Simulation summary

Q: What does r²SCAN-D4/SMD//B3LYP-D4 give for the reaction Si(OH)$_{3}$-OSn(OH)$_{3}$ + HF$_{2}$⁻ (aqueous Si–O cleavage, Sn silicate cluster model) (extra explicit waters: 3, etchant: 1 M, mechanism: associative) (remark: this method missed its lab check; the change with temperature is unreliable; the metal has fewer neighbors than in many solids, so may react far more easily than its film; the metal may hold too few waters; forms with a further bridge, which can be much lower, were left out)?
A: The common logarithm of the transition-state theory (TST) rate per bond per second in 1 molar etchant at 80 °C is 5.8.

Task: estimate the r²SCAN-D4/SMD//B3LYP-D4 result for the aqueous cleavage of the Si-C bond of Si(OH)3-CH=CH2 (a cluster model of a low-k film, as made or after a plasma) by water (3 further explicit waters, in pure water, direct path with no adduct) (remark: this method missed its lab check; the change with temperature is unreliable; a lower path may exist).
Answer: log10 of the pseudo-first-order Eyring rate constant per bond in s⁻¹ at 80 °C in pure water -9.5 and log10 of the pseudo-first-order Eyring rate constant per bond in s⁻¹ at 160 °C in pure water -7.0

Task: estimate the ωB97M-V/C-PCM//B3LYP-D4 result for HCl attack on an In(OH)$_{2}$(H$_{2}$O)-SbH$_{2}$ cluster representing InSb with In–Sb bond rupture in aqueous medium (via initial addition of the incoming ligand to the metal, 1 M etchant as a preformed complex, 3 added explicit waters) (remark: this method missed its lab check; the change with temperature is unreliable; the metal has fewer neighbors than in many solids, so may react far more easily than its film; the metal may hold too few waters; ωB97M-V's barriers on metals are below measured ones).
Answer: decadic logarithm of the Eyring–Polanyi rate per bond in s⁻¹ at 80 °C with the pre-formed etchant complex at 1 mol dm⁻³ -9.9

Q: What does PBE0-D3(BJ)/SMD//B3LYP-D4 give for the aqueous cleavage of the P-O bond of [PH(O)2-OPH(O)2]²⁻ by water (associative reaction in pure water with 3 more waters included explicitly) (remark: this method missed its lab check; the change with temperature is unreliable; continuum solvation is poor at so high a charge)?
A: The log10 of the pseudo-first-order Eyring rate constant per bond in s⁻¹ at 80 °C in pure water is -6.4 and the log10 of the pseudo-first-order Eyring rate constant per bond in s⁻¹ at 160 °C in pure water is -4.3.